At the r2SCAN-D4//ωB97X-D3(BJ) level, neutral pyridine loss from gaseous GeCl4(py) upon electron attachment to give GeCl4⁻ (py: pyridine) (remark: not checked against measurements) shows a 0 K thermochemical limit for the reaction of -1.89 eV. According to r2SCAN+rVV10 with HSE06 band edges, germanium on the tungsten site in 2H-Se2W (remark: a lower state may be missing) has a charge-state transition level (+1/0) referenced to the VBM of 0.20 eV, a charge-state transition level (+1/0) under the CBM of 1.30 eV, a charge-state transition level (0/−1) referenced to the VBM of 0.44 eV and a charge-state transition level (0/−1) under the CBM of 1.06 eV. At the RPBE//r2SCAN+rVV10 level, a neutral S atom on P's site in clean InP(001) with the (2×4) mixed-dimer reconstruction (2.77 nm² surface cell) (remark: r2SCAN+rVV10 missed its lab check; includes a rearrangement of the surface) shows a segregation energy from the seventh atomic layer to the fifth atomic layer (negative if favourable) of -0.14 eV. At the B2GP-PLYP-D3(BJ)//ωB97X-D3(BJ) level, the gas-phase dissociative electron attachment e⁻ + Ir(O2CH) → Ir + O2CH⁻ (remark: not checked against measurements; a ground state's spin is unsure) shows a 0 K thermochemical limit for the reaction of -0.34 eV. According to binary-encounter-Bethe (BEB) theory on Hartree-Fock orbitals with an ωB97M-V threshold, gaseous NiH2 (name: nickel dihydride) (remark: not checked against measurements; its ionization threshold is unsure; Hartree-Fock's electronic state may differ from DFT's; a ground state's spin is unsure) has a total electron ionization (EI) cross-section maximum of 4.13 Å² and an electron energy at the peak of the ionisation cross section of 71 eV. According to transition-state theory on ωB97M-V//r2SCAN+rVV10, tricarbonyl(trimethylenemethane)ruthenium adsorbed on a full inhibitor layer of acetylacetone (enol) (bound by Hacac + OH* → C5H7O2* + H2O; 3.0 per nm²) on hydroxylated (-111) surface of monoclinic ZrO2, with 4.5 bridging OH groups per nm² (1.33 nm² supercell, gas pressure 10 Pa) (remark: not checked against measurements; with estimated vibrations) has a log10 of the fractional coverage of physisorbed or chemisorbed intact molecules in equilibrium with the gas at 250 °C, not counting reactions of -9.4. According to rev-vdW-DF2, the reaction SiHN(C(CH3)(NCH3))(CH3)* → SiN(C(CH3)(NCH3))(CH3)* + H* on Ir(111) (remark: not checked against measurements) has a reaction energy relative to isolated adsorbed species, without coadsorbate interactions of 0.07 eV. At the ωB97M-V/SMD//B3LYP-D4 with no outer waters level, aqueous [Cu(SO3)(H2O)]⁻ (linear, singlet, ligand bound by 1 S; ligand, in any protonation state: sulfite) shows a Wiberg index of the copper–sulfur bond to the ligand of 0.47 and a Wiberg bond index (WBI) of the Cu–water bond of 0.15.